First-principles data

formula	symmetry	functional	result	observed
tetragonal Y<sub>2</sub>HfP<sub>3</sub>	#139	r2SCAN	ε<sub>2</sub>^inter(3 eV) 10; ε<sub>2</sub>^inter(5 eV) 8.9	-
hexagonal CmF<sub>3</sub>	#194	r2SCAN	size of the spin moment μ<sub>S</sub> per curium atom with spin-orbit interaction included 6.30 μB; net spin magnetic moment including spin–orbit interaction 6.84 μB per formula unit	-
orthorhombic ZrRhB<sub>4</sub>	#55	r2SCAN	calculated band gap 0.0 eV	-
tetragonal CuMnIn<sub>2</sub>Te<sub>4</sub>	#121	r²SCAN+rVV10	Cu 3d projected DOS at the Fermi level (states/eV per Cu atom) 0.055; Mn 3d projected DOS at the Fermi level (states/eV per Mn atom) 0.79; In 5s projected DOS at the Fermi level (states/eV per In atom) 0.45; In 5p projected DOS at the Fermi level (states/eV per In atom) 0.12; Te 5s projected DOS at the Fermi level (states/eV per Te atom) 0.032; Te 5p projected DOS at the Fermi level (states/eV per Te atom) 0.25	-
monoclinic Sr<sub>4</sub>Sn<sub>5</sub>Ge<sub>2</sub>	#10	r2SCAN	Ge 4p electron count per atom (filled states) 3.3; centroid of the occupied Ge 4p PDOS (E<sub>F</sub> = 0) -2.89 eV	-
monoclinic GaBr	#12	r²SCAN+rVV10	density of states effective mass of holes 0.59 mₑ; effective density of states in the valence band at room temperature 1.1e+19 cm⁻³; splitting of the top two valence bands 2.42 eV	-
monoclinic MoTe<sub>2</sub>	#12	r²SCAN+rVV10	450 nm reflectance 44 %; 550 nm reflectance 43 %; 633 nm reflectance 40 %; 650 nm reflectance 40 %	-
orthorhombic La<sub>4</sub>GeSiSe<sub>2</sub>	#74	r²SCAN+rVV10	mean La Bader volume 23.8 Å3; mean Ge Bader volume 36.4 Å3; mean Si Bader volume 36.3 Å3; mean Se Bader volume 34.8 Å3	-
Sc5As2S	Pnma	r2SCAN	mean Sc Bader volume 13.1 Å3; mean As Bader volume 30.2 Å3; mean S Bader volume 25.4 Å3	-
orthorhombic W<sub>5</sub>CrIr<sub>6</sub>	#71	r2SCAN	Cr spin moment magnitude (with SOC) 2.05 μB	-
Y4RuBi	C2/c	r2SCAN	density of states at the Fermi energy 0.77 per eV per atom	-
Li3US4	P2/c	r2SCAN	conduction-band effective mass along c 19 mₑ	-
trigonal Ba<sub>3</sub>Fe<sub>2</sub>TiO<sub>9</sub>	#164	r²SCAN+U	Drude plasma energy ħΩ_p 1.41 eV; root-mean-square Fermi velocity 2.27 ×10⁵ m/s; product of electrical resistivity ρ and carrier mean free path λ 70.1 ×10⁻¹⁶ Ω m²; minimum plasma frequency 1.29 eV; highest plasma frequency ω<sub>p</sub> in any direction 1.46 eV; best-axis ρλ 66.6 ×10⁻¹⁶ Ω m²	-
Ag2Hg3US6	C2/m	r²SCAN+rVV10	electron DOS mass m<sub>de</sub> 23 mₑ; conduction-band effective DOS at room temperature 2.8e+21 cm⁻³; E<sub>CB2</sub> − E<sub>CB1</sub> 0.00 eV; effective mass of a hole (m*<sub>h</sub>) 1.2 mₑ; density of states effective mass of holes 2.9 mₑ; effective density of states in the valence band at room temperature 1.2e+20 cm⁻³	-
RbEuP4O12	P21/c	HSE06	calculated band gap 3.7 eV	-
L10 PdCd	-	r2SCAN	Pd 4d electron count per atom (filled states) 9.6; centroid of the occupied Pd 4d PDOS (E<sub>F</sub> = 0) -2.85 eV; Cd 4d electron count per atom (filled states) 10; centroid of the occupied Cd 4d PDOS (E<sub>F</sub> = 0) -9.14 eV	-
NbS<sub>3</sub>-I	-	r²SCAN + spin-orbit coupling	spin-splitting energy ΔE (VB) 0.00 meV; spin-splitting coefficient α<sub>VB</sub> 0.00 eV Å; conduction-band spin splitting 0.00 meV; k-linear conduction-band spin-splitting coefficient 0.00 eV Å	-
monoclinic La<sub>3</sub>Pd<sub>4</sub>Ga<sub>2</sub>	#12	r2SCAN	unscreened free-carrier plasma energy ħω_p 3.17 eV; lowest of the three principal unscreened plasma energies 2.44 eV; ħω of the lowest plasmon 11.50 eV; plasmonic quality factor −ε<sub>1</sub>/ε<sub>2</sub> at 633 nm 0.43; absorptance averaged over the solar spectrum in the opaque limit 41 %; visible light transmittance of a 10 nm film 37 %	-
tetragonal CeZnGeO	#129	HSE06	calculated band gap 0.0 eV	-
hexagonal GaVS<sub>2</sub>	#187	r2SCAN	width of the photon-energy range with hyperbolic dispersion 0.00 eV; average interband dielectric loss factor ε″ over the 800–2500 nm band 31	-
tetragonal Ti<sub>2</sub>PdSb	#123	r2SCAN	magnetic moment per atom 0.0 μB/atom	-
Li3NpTi2S6	P-1	r2SCAN	volume 18 Å³ per atom	-
cubic Nb<sub>6</sub>NiRh	#200	r2SCAN	450 nm reflectance 67 %; 550 nm reflectance 66 %; 633 nm reflectance 66 %; 650 nm reflectance 66 %	-
triclinic V<sub>2</sub>O<sub>5</sub>	#1	r²SCAN+rVV10	shear elastic modulus 22.7 GPa; Young's modulus of elasticity 58.1 GPa; Poisson's ratio (μ) 0.28; density 3.28 g cm⁻³; bulk modulus 20.5 GPa; A^U 6.7	V2O5 (Pmmn): bulk modulus 50 GPa; V2O5 (orthorhombic, Pmmn): density 3.371 g/cm³ (293 K, calculated from X-ray cell)